hybrid DFT (HSE06) predicts that interstitial Cl in MgO (remark: the guest may have taken a host atom's site) has a r_min(Cl–Mg), charge state q = +1 of 2.32 Å.